{"compound": "gaseous Se(SiMe3)", "system": "name: (trimethylsilyl)selenium", "method": "ωB97X-D3(BJ)", "internuclear separation R(Se–Si) [Å]": 2.281}